{"compound": "SrHfP2", "space_group": "R-3m", "system": "at 0.5 GPa", "method": "revPBE", "lowest q = 0 optical phonon frequency ν_opt (minus sign if imaginary) [cm⁻¹]": 97.37}